Task: estimate the rev-vdW-DF2 result for a stack of two identically oriented WGe<sub>2</sub>N<sub>4</sub> monolayers in the AbBcBbA BcCaCcB arrangement (stacking listed bottom to top, anions in uppercase) (remark: not checked against measurements).
Answer: spacing of the atomic planes bounding the van der Waals gap 2.888 Å, potential step (top vacuum minus bottom vacuum) 109.2 mV, ω<sub>shear</sub> (rigid layers) 14.2 cm^-1, wavenumber of the rigid-layer breathing mode 23.6 cm^-1 and ΔV (electrostatic potential averaged over atomic sites, top layer − bottom layer) 107.6 mV